{"compound": "CBrN", "space_group": "R3m", "method": "r2SCAN+rVV10", "volume per atom [Å³/atom]": 21.0}
{"compound": "dicobalt carbide (Co2C)", "space_group": "Pnnm", "system": "ε_[100] = -1.5%, uniaxial", "method": "r2SCAN meta-GGA", "remark": "doubtful: the average over energy may be far from the value at the Fermi level itself, and can even change the other way", "electronic density of states near the Fermi level (within about 0.2 eV) [states/eV per atom]": 0.858}
{"compound": "Co2PdGeSi2", "space_group": "P4/mmm", "system": "pressurized to 12 GPa", "method": "GGA-PBEsol", "reflectance R at λ = 589 nm [%]": 50.06, "real refractive index (589 nm)": 2.441, "589 nm extinction coefficient": 2.777, "real refractive index (193 nm)": 2.748, "193 nm extinction coefficient": 2.606}
{"compound": "In5N2P2Sb", "space_group": "R3m", "method": "SevenNet-l3i5+D3(BJ) (machine-learned potential)", "volume per atom [Å³/atom]": 22.5}
{"compound": "Mg3La3NiPd2", "space_group": "P-62m", "system": "(10-10) biaxial strain, ε = +2%", "method": "r2SCAN meta-GGA", "volume per atom [Å³/atom]": 23.9}
{"compound": "MnPdP", "space_group": "P4/nmm", "system": "in the unit cell of MnNiP", "method": "GGA-PBEsol", "electronic density of states near the Fermi level (within about 0.2 eV) [states/eV per atom]": 0.380, "DOS spin polarization near E_F [%]": -29.38, "maximum local spin moment [μB]": 1.843, "magnetocrystalline anisotropy energy (positive for an easy axis) [meV/atom]": -0.009, "K_u [MJ/m³]": -0.132, "orbital contribution to the magnetic moment of the most magnetic element [μB]": 0.010}
{"compound": "Ti2Co7", "space_group": "C2/m", "method": "MACE-MPA-0 (machine-learned potential)", "volume per atom [Å³/atom]": 12.0}
{"compound": "NbMoSi2C4", "space_group": "P3m1", "method": "MACE-MPA-0 (machine-learned potential)", "remark": "without LO-TO splitting", "highest-frequency Γ mode without LO–TO splitting [cm^-1]": 659}